First-principles data

Within rMS-RPBEl, a Ta_Hf center (next to 3 Se and 3 Te) in ordered Hf0.75Ti0.25SeTe (space group P3m1) (substitution level 1/9) is found to have an electronic DOS in a window of about ±0.4 eV centered on the Fermi energy of 0.370 states/eV per atom.